Computed values

C2 Sc3 (P-3m1) by PBEsol → lowest ω_opt(Γ) (< 0 if imaginary) 132.2 cm^-1